[HISS] substitutional Hf on an Ga site near the amorphous HfO2/amorphous InGaZnO4 interface, within a-InGaZnO4, 2.2 Å beyond interface 1, first shell of 5 O (remark: one site in one model; shallow levels aren't counted): stable charge across the gap of amorphous InGaZnO4 = 1 e